Simulation summary

MEAM (force field) predicts that Pd$_2$Ni$_3$ (I4/mmm) has a lowest Γ-point phonon frequency excluding acoustic modes (imaginary reported as negative) of 93.59 1/cm.
r²SCAN gives a Hg$_\text{In}$ center in In$_3$AlGa$_2$P$_6$ (P31m) (substituted fraction x = 1/9) an a of 6.908 Å, a lattice constant c of 6.650 Å, an avg. dopant–NN distance (4 neighbors) of 2.517 Å and a ΔV/V (per-atom volumes) of -0.378 %.